DFT results

formula	symmetry	system	theory	remark	surface energy [J/m2]
Rb2HgGeSe4	I-42m	(001) facet, 10.4 Å thick film	DFT-LDA	doubtful: it includes the strain energy of another functional's geometry	0.70
Ni3Si4	C2/m	(001) facet, 13.5 Å thick film	PET-OMat-S (machine-learned potential)	-	1.48
BaIr2Sn2	I4/mmm	(100) facet, 4.4 Å thick film	optB88-vdW	doubtful: it includes the strain energy of another functional's geometry	1.01
Pd2AuAg2In2	C2/m	(100) facet, 9.1 Å thick film	r²SCAN+D3(BJ)-ATM	doubtful: it includes the strain energy of another functional's geometry	1.21
Sc3CAs	Cmcm	(100) facet, 5.3 Å thick film	DFT (PBEsol)	-	1.86
Sc3RhAl3Sn2	P-62m	(10-10) facet, 6.0 Å thick film	optB86b-vdW	doubtful: it includes the strain energy of another functional's geometry	1.29
L12 USn3	-	(111) facet, 7.9 Å thick film	DFT-LDA	not the ground state; doubtful: it includes the strain energy of another functional's geometry	0.98
YbNi4P2	P42/mnm	(001) surface, 7.1 Å film	r2SCAN meta-GGA	-	1.94
CrIr	Pmma	(100) facet, 10.4 Å thick film	r2SCAN meta-GGA	-	2.69
ordered GaAs0.8Sb0.2	I-4	(100) facet, 13.6 Å thick film	r2SCAN meta-GGA	-	1.00
Ce2Ni2Sn	Immm	(001) facet, 3.9 Å thick film	PBEsol+SOC	-	1.32
NiAlP	F-43m	(110) surface, 15.4 Å film	r2SCAN meta-GGA	-	1.15
Cd2OS	I-42d	(110) facet, 7.7 Å thick film	DFT (PBEsol)	-	0.56
BaPdSiGe2	I4mm	(100) surface, 4.5 Å film	MACE-MPA-0 (machine-learned potential)	-	0.59
MgFe4Rh5	P4/mmm	(110) facet, 6.3 Å thick film	r2SCAN meta-GGA	-	2.11
Y3Zn2Ga	P-3m1	(11-20) surface, 10.0 Å film	DFT (PBEsol)	-	1.20
ζ-V4C3	-	(10-11) facet, 7.5 Å thick film	HSE06 hybrid DFT	doubtful: it includes the strain energy of another functional's geometry	3.61
ordered W0.5Mo0.5	Fd-3m	(111) facet, 3.6 Å thick film	DFT (PBEsol)	-	3.79
MgScNi	Cmcm	(001) facet, 3.8 Å thick film	HSE06 hybrid DFT	doubtful: it includes the strain energy of another functional's geometry	1.28
In2AlPSb2	I-4m2	(100) surface, 8.8 Å film	HSE06 hybrid DFT	-	0.52
Sc3CP	Cmcm	(110) facet, 13.3 Å thick film	HSE06 hybrid DFT	doubtful: it includes the strain energy of another functional's geometry	1.73
NbVB	I4/mmm	(100) facet, 9.9 Å thick film	MACE-MPA-0 (machine-learned potential)	-	2.77
SrMg2Ir2	I4/mmm	(100) facet, 13.1 Å thick film	revTPSS	doubtful: it includes the strain energy of another functional's geometry	1.32
Ti4Co3	P63/m	(0001) facet, 6.3 Å thick film	vdW-DF-cx	doubtful: it includes the strain energy of another functional's geometry	2.54
Ba2Pd6CuP	R-3m	(10-10) facet, 7.8 Å thick film	DFT (PBEsol)	-	0.99
ordered Hg0.2Zn0.8S0.6Te0.4	Cm	(010) facet, 8.1 Å thick film	r2SCAN meta-GGA	-	0.29
ordered Cd0.75Zn0.25S0.25Te0.75	R3m	(11-20) facet, 8.8 Å thick film	DFT-LDA	doubtful: it includes the strain energy of another functional's geometry	0.37
V2WRh	P4/mmm	(110) facet, 4.3 Å thick film	HISS+SOC	doubtful: it includes the strain energy of another functional's geometry	2.64
Hf2MoPd	P4/mmm	(110) facet, 9.3 Å thick film	r²SCAN+SOC	doubtful: it includes the strain energy of another functional's geometry	2.20
V3C	Pnma	(010) surface, 16.4 Å film	r2SCAN meta-GGA	-	3.24
CsCl-type VTc	-	(110) facet, 8.5 Å thick film	r2SCAN meta-GGA	-	3.24
HfW2RuO8	Cmm2	(010) facet, 6.9 Å thick film	HSE06 hybrid DFT	doubtful: it includes the strain energy of another functional's geometry	1.20